Simulation summary

crystal; space group; case; theory; ionization potential (IP) [eV]
orthorhombic Ag3Se4Te(1 1 0) surface; Pmn2_1; 11.0 Å thick film; r²SCAN+SOC; 5.46